formula	space group	case	method	(+/0) charge transition level below the CBM [eV]
ordered Mg0.75Zn0.25O	No. 123	Cl substitutional on O, site 1d at 0.5 0.5 0.5	r2SCAN with HSE06 band edges	0.03